Computed values

Compound  Symmetry  Theory  Remark  Energy of mixing from Mg2Pd3Sn and Mg2Ag3Sn in the P-3m1 structure [meV/atom]
SnPdAg2Mg2  Cm  DFT-PBEsol  doubtful: the reference from which the result counts may be unsound  -13.52